According to transition-state theory with Eckart tunneling on PBE0-D3(BJ)//ωB97X-D3(BJ), the protonolysis reaction MoO₂Br₂(g) + PH₃(g) → MoO₂(PH₂)Br(g) + HBr(g) (remark: the same calculation in ωB97M-V missed its lab check on rates) has a common logarithm of the high-pressure limiting rate coefficient in cm³ molecule⁻¹ s⁻¹ at 100 °C of -27.9, a common logarithm of the high-pressure limiting rate coefficient in cm³ molecule⁻¹ s⁻¹ at 200 °C of -24.7, a common logarithm of the high-pressure limiting rate coefficient in cm³ molecule⁻¹ s⁻¹ at 300 °C of -22.7 and a common logarithm of the high-pressure limiting rate coefficient in cm³ molecule⁻¹ s⁻¹ at 400 °C of -21.2.